Simulation summary

r²SCAN gives Al8Sb7N (space group #216) a formation energy E_f of the most favorable swap defect between two different elements of 1.18 eV.
r²SCAN gives La5In2Ge (space group I4/mcm) a computed VBM–CBM gap of 0.00 eV.
r²SCAN, against HSE06's band edges gives a copper interstitial in Ga4Sr3O9 (space group #2) an E_C − E_D of 0.27 eV, an acceptor ionisation energy (E_A − E_V) of 4.36 eV and a deepest defect transition level, from the nearer of the VBM and CBM of 1.11 eV.
r²SCAN+rVV10 predicts that BaSi (space group #63) has a volumetric mass density of 4.42 g/cm³, a decomposition energy (negative if stable) of -28 meV atom⁻¹, a cohesive energy of 4.07 eV/atom and a total DOS at the Fermi energy of 0.25 per eV per atom. As measured, it has a density of 4.433 g/cm³ (X-ray).